Formula & Symmetry & System & Method & Result \\
\hline
La-Co-Sn compound La$_{3}$Co$_{2}$Sn$_{7}$ & Cmmm & - & DFT (PBEsol) & weighted surface energy of the Wulff shape 0.96 J/m2; flatness of the equilibrium crystal habit 1.045; elongation of the Wulff polyhedron 1.05; particle sphericity from the Wulff construction 0.93; formation energy of a 5 nm nanoparticle -0.435 eV/atom \\
copper magnesium indium sulfide (CuMg$_{2}$InS$_{4}$) & Pmn2$_{1}$ & - & r²SCAN+rVV10 & weighted surface energy of the Wulff shape 0.71 J/m2; Wulff area fraction of the main facet family 36 %; flatness of the equilibrium crystal habit 1.07; formation energy of a 5 nm nanoparticle -0.997 eV/atom \\
DyBiSe3 & Pnma & - & r²SCAN+rVV10 & weighted surface energy of the Wulff shape 0.53 J/m2; Wulff area fraction of the main facet family 36 %; flatness of the equilibrium crystal habit 1.21; elongation of the Wulff polyhedron 1.3; formation energy of a 5 nm nanoparticle -1.186 eV/atom \\
yttrium zirconium nitride (YZr$_{4}$N$_{6}$) & C2/m & - & r²SCAN+rVV10 & weighted surface energy of the Wulff shape 1.429 J/m2; Wulff area fraction of the main facet family 56 %; flatness of the equilibrium crystal habit 1.21; elongation of the Wulff polyhedron 1.03; particle sphericity from the Wulff construction 0.83; formation energy of a 5 nm nanoparticle -1.691 eV/atom \\
MgHgSe2 & I-42d & - & r²SCAN+rVV10 & weighted surface energy of the Wulff shape 0.46 J/m2; Wulff area fraction of the main facet family 61 %; flatness of the equilibrium crystal habit 1; elongation of the Wulff polyhedron 1.07; particle sphericity from the Wulff construction 0.924; formation energy of a 5 nm nanoparticle -0.725 eV/atom \\
CuHg2BSe4 & I-42m & face: (0 0 1) & r2SCAN meta-GGA & weighted surface energy of the Wulff shape 0.17 J/m2; Wulff area fraction of the main facet family 86 %; flatness of the equilibrium crystal habit 1.2; elongation of the Wulff polyhedron 1; particle sphericity from the Wulff construction 0.88; formation energy of a 5 nm nanoparticle -0.135 eV/atom \\
magnesium palladium silicide (Mg$_{3}$Pd$_{4}$Si) & P4/mmm & - & r²SCAN+rVV10 & weighted surface energy of the Wulff shape 1.31 J/m2; flatness of the equilibrium crystal habit 1; elongation of the Wulff polyhedron 1.01; particle sphericity from the Wulff construction 0.92; formation energy of a 5 nm nanoparticle -0.465 eV/atom \\
CrB-type ScSi & - & - & r2SCAN meta-GGA & weighted surface energy of the Wulff shape 1.294 J/m2; Wulff area fraction of the main facet family 66 %; flatness of the equilibrium crystal habit 1.02; elongation of the Wulff polyhedron 1.11; particle sphericity from the Wulff construction 0.88; formation energy of a 5 nm nanoparticle -0.671 eV/atom \\
ordered Ba$_{0.2}$Sr$_{0.8}$O & R$\bar{3}$m & - & r²SCAN+U & weighted surface energy of the Wulff shape 0.54 J/m2; Wulff area fraction of the main facet family 100 %; flatness of the equilibrium crystal habit 1; elongation of the Wulff polyhedron 1; particle sphericity from the Wulff construction 0.806; formation energy of a 5 nm nanoparticle -2.901 eV/atom \\
tantalum telluride (Ta$_{2}$Te$_{3}$) & C2/m & - & r²SCAN+D3 & weighted surface energy of the Wulff shape 0.48 J/m2; Wulff area fraction of the main facet family 60 %; flatness of the equilibrium crystal habit 3.28; elongation of the Wulff polyhedron 1.17; particle sphericity from the Wulff construction 0.72; formation energy of a 5 nm nanoparticle -0.284 eV/atom \\
Pd-Au-Zn compound Pd$_{6}$AuZn & Fm$\bar{3}$m & - & r2SCAN meta-GGA & weighted surface energy of the Wulff shape 1.46 J/m2; flatness of the equilibrium crystal habit 1; elongation of the Wulff polyhedron 1; particle sphericity from the Wulff construction 0.93; formation energy of a 5 nm nanoparticle -0.019 eV/atom \\
Sc2HfN3 & C2/m & - & r²SCAN+rVV10 & weighted surface energy of the Wulff shape 1.79 J/m2; flatness of the equilibrium crystal habit 1; elongation of the Wulff polyhedron 1; particle sphericity from the Wulff construction 0.81; formation energy of a 5 nm nanoparticle -2.058 eV/atom \\
Mn3Pd5Sn2 & R-3m & - & r2SCAN meta-GGA & weighted surface energy of the Wulff shape 1.178 J/m2; flatness of the equilibrium crystal habit 1; elongation of the Wulff polyhedron 1.01; formation energy of a 5 nm nanoparticle -0.363 eV/atom \\
Fe-Pd compound FePd$_{7}$ & Fm$\bar{3}$m & - & r2SCAN meta-GGA & weighted surface energy of the Wulff shape 1.652 J/m2; Wulff area fraction of the main facet family 50 %; flatness of the equilibrium crystal habit 1; elongation of the Wulff polyhedron 1; particle sphericity from the Wulff construction 0.95; formation energy of a 5 nm nanoparticle 0.118 eV/atom \\
La$_{2}$O$_{2}$Te & I4/mmm & face: (0 0 1) & r²SCAN+rVV10 & weighted surface energy of the Wulff shape 0.90 J/m2; flatness of the equilibrium crystal habit 1.32; elongation of the Wulff polyhedron 1; particle sphericity from the Wulff construction 0.91; formation energy of a 5 nm nanoparticle -3.177 eV/atom; area fraction of {001} facets in the Wulff shape 6 % \\
L12 ScGa3 & Pm-3m & - & r2SCAN meta-GGA & weighted surface energy of the Wulff shape 0.877 J/m2; Wulff area fraction of the main facet family 82 %; flatness of the equilibrium crystal habit 1; elongation of the Wulff polyhedron 1; particle sphericity from the Wulff construction 0.91; formation energy of a 5 nm nanoparticle -0.391 eV/atom \\